[DFT (LDA)] TiNi2Si2 (space group I4/mmm) (remark: without LO-TO splitting): highest optical phonon frequency at Γ = 577 cm-1
[DFT-PBEsol] NbVPd2 (space group P4/mmm) (remark: without LO-TO splitting): highest optical phonon frequency at Γ = 248 cm-1